Calculated properties

## Pd2AsTe3 (P-3m1)
HISS results
volume: 23.1 Å^3/atom

## Cs2PbZn2S4 (C2/m), biaxially strained by +0.8% in the (001) plane
HSE06 results
theoretical energy gap: 2.32 eV

## Sc5Ge3 (P63/mcm), +2.4% uniaxial strain along [1-100]
PBEsol results
average DOS within approximately ±0.4 eV of the Fermi level: 0.697 states/eV per atom
strain energy per atom: 6.412 meV/atom
uniaxial tensile stress (negative in compression): 4.294 GPa

## NbTi2SnS8 (P3m1)
HSE06 results
theoretical energy gap: 0.00 eV

## NpNi2Si2 (I4/mmm), +2.25% biaxial strain in (110), no Poisson relaxation
r2SCAN results
remark: doubtful
strain energy per atom: 2.777 meV/atom
average in-plane stress (tensile positive): 5.858 GPa

## Y2Pt5Si2 (P4/mmm)
PBEsol results
bulk modulus B: 176 GPa

## Co2LiSi (Fm-3m)
PET-OMat-S (machine-learned potential) results
E_form: -0.42 eV/atom

## HgCu5 (Amm2)
PET-MAD-S 1.6 (machine-learned potential) results
bulk modulus B: 114 GPa

## Mo5Cr (C2/m)
r2SCAN results
volume: 15.0 Å^3/atom

## Ti8PdAuZn2 (I4/mmm)
PET-OMAD-S (machine-learned potential) results
volume: 15.9 Å^3/atom

## ordered In0.25Ga0.75S (R3m)
r2SCAN+D4 results
reciprocal of the direction-averaged inverse hole effective mass: 0.449 m_0

## ordered Sn0.2Ge0.8Se (Immm)
r2SCAN results
volume: 23.2 Å^3/atom

## FeSn4 (P4/mcc), biaxially strained by +1.5% in the (001) plane
WC results
average DOS within approximately ±0.2 eV of the Fermi level: 0.458 states/eV per atom

## Mg4GeTeSe4 (I4/m)
PET-OMat-S (machine-learned potential) results
E_form: -0.94 eV/atom

## Ti2CoVSi2 (R3m)
SevenNet-0 (machine-learned potential) results
remark: without LO-TO splitting
highest Γ-point phonon frequency: 367 cm^-1

## Cd2HgS3 (I4/mmm)
LDA results
volume: 19.4 Å^3/atom

## MgTi3Pt4 (R-3m)
SevenNet-0 (machine-learned potential) results
E_form: -0.94 eV/atom

## RuCu3Al4 (Cmmm)
MACE-MPA-0 (machine-learned potential) results
lowest zone-center optical phonon frequency (negative if imaginary): 100.5 cm^-1

## α-Sr2VO4 (I4/mmm), -0.75% biaxial strain in the (001) plane
mBEEF results
total magnetic moment per atom: 0.14 μ_B/atom

## HfCo6Sn (P4/mmm)
vdW-DF2 results
average DOS within approximately ±0.2 eV of the Fermi level: 1.395 states/eV per atom
spin polarization P close to the Fermi level: -70.68 %
highest spin magnetic moment among all atomic sites: 1.126 μB

## WTi3O8 (Immm), +2.4% biaxial strain in the (001) plane
r2SCAN results
remark: doubtful: the average over energy may be far from the value at the Fermi level itself, and can even change the other way
average DOS within approximately ±0.4 eV of the Fermi level: 0.388 states/eV per atom

## Ba4ZrTaRu2O12 (R-3m), +1% biaxial strain in (0001), no Poisson relaxation
PBEsol results
total magnetic moment per atom: 0.15 μ_B/atom

## CaMgPH (R-3m)
RPA@r2SCAN results
remark: doubtful: it includes the strain energy of another functional's geometry
E_form: -0.92 eV/atom

## Sc2Au4Cd3 (P-3m1)
PET-MAD-S 1.6 (machine-learned potential) results
volume: 19.3 Å^3/atom